DFT results

Q: What does r2SCAN give for the 10 O atoms (those within 4 Å of the defect) at an O vacancy holding one H (charge -1; as H on metal; the missing O was bonded to 1 In and 2 Ga; nearest metals Ga at 1.9 Å, Ga at 2.0 Å, In at 2.3 Å, In at 3.0 Å and Zn at 3.5 Å) in amorphous oxide with a metal composition of In:Ga:Zn = 2:1:1 (remark: not checked against measurements; a learned potential made the glass; it may ionize in a larger cell; metals trap two of the electrons, and in HSE06 such forms are almost never as stable as charge +1; without the cell's charged background, about 0.2 eV higher per unit of positive charge)?
A: The site-averaged initial-state O 1s CLBE shift relative to the same sites without the defect is 0.05 eV.

Task: estimate the r2SCAN result for the 10 O atoms (those within 4 Å of the defect) at an O vacancy (charge +2; the missing O was bonded to 3 Ga; nearest metals Ga at 1.6 Å, Ga at 2.4 Å, Ga at 3.1 Å, In at 3.3 Å and Ga at 3.6 Å) in amorphous In-Ga-O with In:Ga = 1:5 (remark: not checked against measurements; a learned potential made the glass; includes a lasting rearrangement of the glass; without the cell's charged background, about 0.2 eV higher per unit of positive charge).
Answer: site-averaged initial-state O 1s CLBE shift relative to the same sites without the defect -0.03 eV

Task: estimate the r2SCAN result for the 12 O atoms (those within 4 Å of the defect) at an O vacancy (charge 0; the missing O was bonded to 4 Zn; nearest metals Zn at 1.6 Å, Zn at 1.7 Å, Zn at 1.8 Å, Zn at 2.4 Å and Zn at 3.4 Å) in amorphous In-Zn-O with In:Zn = 1:2 (remark: not checked against measurements; a learned potential made the glass).
Answer: site-averaged initial-state O 1s CLBE shift relative to the same sites without the defect -0.05 eV

Task: estimate the r2SCAN result for the 7 non-hydroxyl O atoms (those within 4 Å of the defect) at two interstitial H from a split H2 (charge 0; as one H on metal and a hydroxyl; the metals nearest to either H are Zn at 1.6 Å, Ga at 2.5 Å, Zn at 2.5 Å, Ga at 3.2 Å and In at 3.7 Å) in low-density a-InGaZnO₄ (ρ = 4.75 g/cm³) (remark: not checked against measurements; a learned potential made the glass).
Answer: site-averaged initial-state O 1s CLBE shift relative to the same sites without the defect -0.05 eV